DFT results

formula & space group & case & theory & remark & result \\
\hline
Na2PbGe2Te4 & C2/m & - & r2SCAN meta-GGA & - & formation energy per atom -0.47 eV per atom \\
Pb₄Zn₂S₃Te₃ & P3m1, no. 156 & at 3 GPa & DFT-LDA & - & theoretical band-gap energy 0.41 eV \\
KBiSe₂ & P4/mbm, no. 127 & - & DFT (PBEsol) & - & electronic density of states near the Fermi level (within about 0.2 eV) 0.486 states/eV per atom; single-crystal elastic constant C11 42.52 GPa; single-crystal elastic constant C12 -0.67 GPa; single-crystal elastic constant C13 1.66 GPa; single-crystal elastic constant C33 78.76 GPa; single-crystal elastic constant C44 -7.12 GPa \\
Co₃Au₃Sn₂ & Pm, no. 6 & +2% uniaxial strain along [010], other dimensions held & r2SCAN meta-GGA & - & electronic density of states near the Fermi level (within about 0.4 eV) 0.562 states/eV per atom; maximum local spin moment 1.735 Bohr magnetons \\
Rb₂SiH₆ & Fm-3m, no. 225 & -2% biaxial strain in the (111) plane & mTASK & - & electron effective mass m* 0.48 m₀ \\
SrZn₂Sb₂ & P-3m1, no. 164 & +2.4% uniaxial strain along [1-100] & PET-MAD-S 1.6 (machine-learned potential) & - & total energy per atom referenced to zero strain 3.490 meV per atom; axial stress under uniaxial loading (tensile positive) 1.711 GPa \\
MnNi₂Al₃ & P4/mmm, no. 123 & - & HSE06 hybrid DFT & not the ground state; doubtful & formation energy per atom -0.53 eV per atom \\
RbLi3S2 & C2/m & +2.25% biaxial strain in the (100) plane & DFT (PBEsol) & - & V/N 20.9 Å³ per atom \\
Hf3PN & Cmcm & - & HSE06 hybrid DFT & - & formation energy per atom -1.43 eV per atom \\
In₂SnF₄ & I4/mmm, no. 139 & - & rev-vdW-DF2 & - & formation energy per atom -2.01 eV per atom \\
In₅Ga₃Sb₈ & C2/m, no. 12 & - & DFT (PBEsol) & - & formation energy per atom 0.02 eV per atom \\
MgHfNbC & P2/m, no. 10 & - & HSE06 hybrid DFT & - & formation energy per atom -0.45 eV per atom \\
Pt2Zr2O & P4/mmm & - & SevenNet-0 (machine-learned potential) & - & formation energy per atom -1.09 eV per atom \\
La2Ni3MnGa4 & P-4m2 & - & r2SCAN meta-GGA & - & V/N 18.0 Å³ per atom \\
Ni₇Ag & Fm-3m, no. 225 & - & HSE06 hybrid DFT & doubtful & formation energy per atom 0.01 eV per atom \\
GaAl₂B₂Sb₅ & R3m, no. 160 & - & HSE06 hybrid DFT & - & theoretical smallest direct gap 0.169 eV \\